Calculated properties

Compound, Functional, Remark, Reaction energy from total electronic energies [eV], ΔG at 200 °C with each gas at 1 bar [eV], ΔG at 300 °C with each gas at 1 bar [eV], ΔG at 400 °C with each gas at 1 bar [eV]
"reaction of MoF₅ vapor with 5 equiv of SiH(CH₃)₃ gas yielding solid molybdenum, 5 equiv of SiF(CH₃)₃ gas and 5/2 equiv of H₂ gas", rev-vdW-DF2, "this method missed its lab check, putting depositions too far uphill", -6.32, -6.94, -7.05, -7.17